Computed values

[r²SCAN+SOC] AlGa₃AsSb₃ (No. 156): formation energy = -0.26 eV per atom
[r²SCAN+SOC] Zn₂InPdBa (No. 107): formation energy = -0.41 eV per atom
[r2SCAN] wurtzite CdSe (No. 186) (remark: doubtful: it includes the strain energy of another functional's geometry): formation energy = -0.75 eV per atom [experiment: formation enthalpy -146.2 kJ/mol (α, 298.15 K, vapour pressure)]
[PBEsol] Cs₄OBrI (No. 107): formation energy = -1.49 eV per atom
[PBEsol] ZnYAsO (No. 129): formation energy = -1.87 eV per atom
[PBEsol] Ti₃C₂Si MAX phase: formation energy = -0.93 eV per atom
[optPBE-vdW] BiZnBr (No. 63): formation energy = -0.49 eV per atom
[PET-MAD-S 1.6 (machine-learned potential)] BaF₂ (No. 194): formation energy = -4.14 eV per atom [experiment: BaF2 (fluorite, Fm-3m): formation enthalpy -1209 kJ/mol]